DFT results

Al4TeSe2S (P3m1), As substituting for Se (site 2 of 2), 1 in 8 by SevenNet-l3i5+D3(BJ) (machine-learned potential) => substitution energy 1.53 eV
In2SeS, 2D slab by PBE (remark: doubtful) => ionization energy 6.25 eV